DFT results

Calculations on the aqueous cleavage of the Si-N bond of Si(OSiH3)(NH2)2-NHSiH3 (a cluster model of silicon oxynitride) by H3PO4 with H3O⁺ (3 further explicit waters, etchant at 1 mol/L, its parts already together, associative path) with ωB97M-V/SMD//B3LYP-D4 (remark: this method missed its lab check; the change with temperature is unreliable; probably overstates the barrier, as another protonated group would leave first; ωB97M-V's Si-N barriers are far below those from measured etch rates) yield a Gibbs energy of activation at 80 °C taken as the largest increase from the reactants or any preceding minimum of 38.5 kJ mol⁻¹, a lg(k/s⁻¹) per bond from Eyring theory at 80 °C and c(preassociated etchant) = 1 mol/L of 7.2, a Gibbs energy of activation at 160 °C taken as the largest increase from the reactants or any preceding minimum of 40.8 kJ mol⁻¹ and a lg(k/s⁻¹) per bond from Eyring theory at 160 °C and c(preassociated etchant) = 1 mol/L of 8.0.
Calculations on the rupture of the Si–N linkage upon H2PO4⁻ attack on Si(NH2)2F–N(SiH3)2 (a molecular model of silicon nitride) in aqueous media (3 additional explicit H₂O, etchant at 1 mol L⁻¹, associative reaction path) with ωB97M-V/SMD//B3LYP-D4 (remark: this method missed its lab check; the change with temperature is unreliable; probably overstates the barrier, as another protonated group would leave first; ωB97M-V's Si-N barriers are far below those from measured etch rates) yield a Gibbs energy of activation at 80 °C taken as the largest increase from the reactants or any preceding minimum of 51.0 kJ mol⁻¹, a log10 of the pseudo-first-order Eyring rate constant per bond in s⁻¹ at 80 °C and 1 mol/L etchant of 5.3, a Gibbs energy of activation at 160 °C taken as the largest increase from the reactants or any preceding minimum of 62.1 kJ mol⁻¹ and a log10 of the pseudo-first-order Eyring rate constant per bond in s⁻¹ at 160 °C and 1 mol/L etchant of 5.5.
With ωB97M-V/SMD//B3LYP-D4, we obtain for neutral Ta–O bond hydrolysis in TaO(OH)2–OTaO(OH)2 (Ta2O5 cluster model) in water (model with 4 extra explicit waters, bond hydrolysis in pure water) (remark: this method missed its lab check; the change with temperature is unreliable; the metal has fewer neighbors than in many solids, so may react far more easily than its film; the metal may hold too few waters; ωB97M-V's barriers on metals are below measured ones; forms with a further bridge, which can be much lower, were left out) a Gibbs energy of activation at 80 °C taken as the largest increase from the reactants or any preceding minimum of 66.7 kJ mol⁻¹, a per-bond log10 TST rate (rate in s⁻¹) in water alone at T = 80 °C of 3.0, a Gibbs energy of activation at 160 °C taken as the largest increase from the reactants or any preceding minimum of 68.3 kJ mol⁻¹ and a per-bond log10 TST rate (rate in s⁻¹) in water alone at T = 160 °C of 4.7.
Calculations on the aqueous cleavage of the Si-O bond of Si(OH)2F-OSi(OH)3 (a cluster model of SiO2) by H3PO4 (no further explicit waters, etchant at 1 mol/L, associative path) with ωB97M-V/SMD//B3LYP-D4 (remark: this method missed its lab check; the change with temperature is unreliable) yield a Gibbs energy of activation at 80 °C taken as the largest increase from the reactants or any preceding minimum of 72.3 kJ mol⁻¹, a log10 of the pseudo-first-order Eyring rate constant per bond in s⁻¹ at 80 °C and 1 mol/L etchant of 2.2, a Gibbs energy of activation at 160 °C taken as the largest increase from the reactants or any preceding minimum of 88.9 kJ mol⁻¹ and a log10 of the pseudo-first-order Eyring rate constant per bond in s⁻¹ at 160 °C and 1 mol/L etchant of 2.2.
With ωB97M-V/SMD//B3LYP-D4, we obtain for the aqueous oxidation of the Si-H bond of Si(CH3)3-H (a cluster model of hydrogen-rich SiC or SiCO) by peracetic acid (+3 explicit H2O, 1 M etchant, 1-step oxidation) (remark: this method missed its lab check; the change with temperature is unreliable; B3LYP-D4 and ωB97M-V disagree, so the saddle may be misplaced; probably too high, as this functional overestimates saddles with a long O-O bond) a Gibbs energy of activation at 80 °C taken as the largest increase from the reactants or any preceding minimum of 136.6 kJ mol⁻¹ and a log10 of the pseudo-first-order Eyring rate constant per bond in s⁻¹ at 80 °C and 1 mol/L etchant of -7.3.
With ωB97M-V/SMD//B3LYP-D4, we obtain for the aqueous cleavage of the Ge-Ge bond of Ge(OH)2F-GeH3 (a cluster model of germanium) by HF (3 further explicit waters, etchant at 1 mol/L, associative path) (remark: this method missed its lab check; the change with temperature is unreliable; ωB97M-V's barriers for Ge and SiGe are far above those from measured etch rates) a Gibbs energy of activation at 80 °C taken as the largest increase from the reactants or any preceding minimum of 185.4 kJ mol⁻¹ and a log10 of the pseudo-first-order Eyring rate constant per bond in s⁻¹ at 80 °C and 1 mol/L etchant of -14.6.
Calculations on the aqueous oxidation of the Si-Sb bond of SiH2(OH)-SbH2 (a cluster model of antimony-doped silicon) by H2O2 with HF (+3 explicit H2O, [preassociated etchant] = 1 M, one-step oxidation) with ωB97M-V/SMD//B3LYP-D4 (remark: this method missed its lab check; the change with temperature is unreliable) yield a Gibbs energy of activation at 80 °C taken as the largest increase from the reactants or any preceding minimum of 101.9 kJ mol⁻¹ and a lg(k/s⁻¹) per bond from Eyring theory at 80 °C and c(preassociated etchant) = 1 mol/L of -2.2.